First-principles data

Crystal & Space group & Theory & ΔEf [eV/atom] \\
\hline
SnC2N4 & Pn-3m & r2SCAN meta-GGA & 0.34 \\
Cd2MgSn & P4/mmm & rSCAN & -0.02 \\